| crystal | symmetry | system | theory | result |
|---|---|---|---|---|
| monoclinic HfO2 | - | Al-for-Hf substitution paired with a Mg-for-Hf substitution (Al_Hf–Mg_Hf) | r2SCAN meta-GGA | lowest energy found at a separation of 4.54 Å relative to the nearest-neighbor pair (charge state -3) 0.06 eV |
| wurtzite GaN | P63mc | C on N's site next to C on N's site | r2SCAN meta-GGA | lowest energy found at a separation of 4.5 Å relative to the nearest-neighbor pair (charge state -2) -0.19 eV |